DFT results

## α-cristobalite SiO2(101) with 4.9 single silanols per nm², then modified (added HF: 1.2 per nm²), recoil ejection of H2O from the surface, kick along the outward normal to the group H2O as a whole, which has no covalent bonds to the surface and whose H lies 0.12 Å below the highest atom, 1.63 nm² cell at 0 K, one trajectory after a recoil of 0.8522 eV
r2SCAN molecular dynamics results
remark: may be off, as the trajectory didn't conserve energy well
greatest atomic displacement in the substrate at the instant the recoiling H2O escapes: 0.28 angstrom

## NH2,H-passivated AlN(10-10) (1 NH2 per outermost Al, 1 H per outermost N), recoil ejection of Al(NH2) from the surface, one run with Al(NH2) recoiling as a unit at an initial 17.25 eV along the outward normal, bound to the surface by 3 Al–N bonds, its Al starting 2.49 Å below the uppermost atom, 0.93 nm² supercell at 0 K
r2SCAN molecular dynamics results
greatest atomic displacement in the substrate at the instant the recoiling Al(NH2) escapes: 2.58 angstrom